First-principles data

formula  symmetry  system  theory  remark  result
Sr$_{2}$GaTe$_{4}$  #11  -  r²SCAN  -  density of states within about 0.4 eV of the Fermi level 0.075 states/eV per atom
RuRh$_{2}$Pt  #119  neutral platinum-on-ruthenium antisite (Pt$_\text{Ru}$), 32-atom cell  r²SCAN  -  density of states within about 0.4 eV of the Fermi level 1.209 states/eV per atom
Ca$_{3}$Pd$_{4}$Bi$_{2}$  #12  neutral palladium vacancy (V$_\text{Pd}$) (10-fold site), 36-atom cell  GGA-PBEsol  -  density of states within about 0.4 eV of the Fermi level 0.384 states/eV per atom
HfNb$_{2}$VN$_{4}$  #156  neutral niobium-on-vanadium antisite (Nb$_\text{V}$), 32-atom cell  SCAN  -  density of states within about 0.4 eV of the Fermi level 0.273 states/eV per atom
Ir$_{2}$Rh  #123  -  GGA-PBEsol  -  density of states within about 0.4 eV of the Fermi level 1.040 states/eV per atom
rock-salt ScP  Fm-3m  neutral Sc vacancy, 32-atom cell  r²SCAN  -  density of states within about 0.4 eV of the Fermi level 0.220 states/eV per atom
Hf$_{3}$FeCo$_{2}$  #164  neutral iron-on-hafnium antisite (Fe$_\text{Hf}$) (next to 7 Co and 1 Fe), 36-atom cell  GGA-PBEsol  -  density of states within about 0.4 eV of the Fermi level 0.779 states/eV per atom; spin polarisation near the Fermi level 1.92 %; net spin moment of the cell 13.97 μB; largest spin moment on one atom 2.783 μB
ScZr2Au6  C2/m  neutral Zr-on-Au antisite (next to 5 Au, 1 Sc and 4 Zr), 27-atom cell  r2SCAN+SOC  -  density of states within about 0.4 eV of the Fermi level 0.519 states/eV per atom
Mn2CoIn  F-43m  neutral Mn vacancy (next to 4 Co and 4 Mn), 32-atom cell  N12  doubtful  density of states within about 0.4 eV of the Fermi level 0.817 states/eV per atom; spin polarisation near the Fermi level 32.94 %; net spin moment of the cell 9.315 μB; largest spin moment on one atom 2.913 μB
r-TiAl$_{2}$  -  cobalt incorporated on the titanium sublattice (Co$_\text{Ti}$), 1 in 8  HSEsol  -  density of states within about 0.4 eV of the Fermi level 0.319 states/eV per atom; spin polarisation near the Fermi level -1.61 %; net spin moment of the cell 2.114 μB; largest spin moment on one atom 1.903 μB
Zr2Nb2CN  P4mm  -  LDA  -  density of states within about 0.4 eV of the Fermi level 0.717 states/eV per atom
NbZn$_{2}$Ga  #123  -  HSE06  -  density of states within about 0.4 eV of the Fermi level 0.180 states/eV per atom
Hf3Cr3AsP2  P-62m  -  HSE06  -  density of states within about 0.4 eV of the Fermi level 0.502 states/eV per atom; energy of mixing from HfCrP and HfCrAs in the P-62m structure 36.32 meV/atom
CaYSc$_{2}$Se$_{4}$  #10  neutral native yttrium interstitial (Y$_\text{i}$), 32-atom cell  LDA  -  density of states within about 0.4 eV of the Fermi level 0.550 states/eV per atom
Hf$_{4}$Ni$_{3}$Cu  #6  -  GGA-PBEsol  -  density of states within about 0.4 eV of the Fermi level 0.745 states/eV per atom
Sc$_{2}$NiIn$_{8}$  #123  -  HSE06  -  density of states within about 0.4 eV of the Fermi level 0.325 states/eV per atom
WAl$_{5}$  #182  -  r2SCAN+rVV10  -  density of states within about 0.4 eV of the Fermi level 0.174 states/eV per atom
La$_{8}$As$_{3}$Se$_{5}$  #166  neutral lanthanum vacancy (V$_\text{La}$) (next to 2 As and 4 Se), 32-atom cell  LDA  -  density of states within about 0.4 eV of the Fermi level 0.362 states/eV per atom
Zn2CuAg  Imma  -  LDA  -  density of states within about 0.4 eV of the Fermi level 0.256 states/eV per atom
Ti2RuB2  P4/mbm  neutral Ru-on-Ti antisite, 30-atom cell  MS0  -  density of states within about 0.4 eV of the Fermi level 0.358 states/eV per atom
sudovikovite (PtSe$_{2}$)  -  gold incorporated on the platinum sublattice (Au$_\text{Pt}$), 1 in 9  rev-vdW-DF2  -  density of states within about 0.4 eV of the Fermi level 0.339 states/eV per atom
Ba$_{2}$CaAu$_{3}$Sn$_{4}$  #115  neutral interstitial oxygen (O$_\text{i}$), 30-atom cell  GGA-PBEsol  -  density of states within about 0.4 eV of the Fermi level 0.448 states/eV per atom
La4PdPSeS  P2/m  -  LAK  -  density of states within about 0.4 eV of the Fermi level 0.623 states/eV per atom
ZrPd$_{5}$As  #123  -  mBEEF  -  density of states within about 0.4 eV of the Fermi level 0.352 states/eV per atom
CsNiAs  #2  -  r²SCAN  -  density of states within about 0.4 eV of the Fermi level 0.577 states/eV per atom
Ti3HfCN3  Amm2  neutral C interstitial, 32-atom cell  HSE06  -  density of states within about 0.4 eV of the Fermi level 0.266 states/eV per atom
La$_{2}$CoPdC  #123  zinc incorporated on the palladium sublattice (Zn$_\text{Pd}$), 1 in 6  GGA-PBEsol  -  density of states within about 0.4 eV of the Fermi level 0.569 states/eV per atom
NbTi3O8  Pmm2  neutral Nb-on-Ti antisite (site 1 of 3), 24-atom cell  rev-vdW-DF2  -  density of states within about 0.4 eV of the Fermi level 0.541 states/eV per atom
GeSi$_{12}$C$_{3}$  #1  -  GFN1-xTB (tight binding)  -  density of states within about 0.4 eV of the Fermi level 0.162 states/eV per atom
AgSn4  Ccce  -  WC  -  density of states within about 0.4 eV of the Fermi level 0.474 states/eV per atom
MgLa$_{2}$Y  #99  neutral lanthanum vacancy (V$_\text{La}$) (next to 8 La and 4 Mg), 32-atom cell  HSE06  -  density of states within about 0.4 eV of the Fermi level 1.002 states/eV per atom
D03 Fe$_{3}$Ga  -  vanadium incorporated on the gallium sublattice, 1 in 8  r²SCAN  doubtful  density of states within about 0.4 eV of the Fermi level 0.682 states/eV per atom; spin polarisation near the Fermi level -49.31 %; net spin moment of the cell 59.29 μB; largest spin moment on one atom 2.753 μB